Task: estimate the PBEsol on r²SCAN+rVV10 geometries result for a substrate-free ZrO2 film with a thickness of 6 cation layers, cut parallel to the (111) plane of the polar Pca21 crystal (polar axis c, with 1 × (OH⁻ added on the positive face and H⁺ added on the negative face), doped with 2 N for O and 1 O vacancy per 46 Å² cell, dopants in the outermost cation layer at the polarization's negative face) (remark: the same calculation in r2SCAN+rVV10 missed its lab check; includes a lasting rearrangement of the host; the doped film is only metastable with the dopants in the middle).
Answer: dopant segregation energy with respect to the film centre (negative if favourable) -0.530 eV per N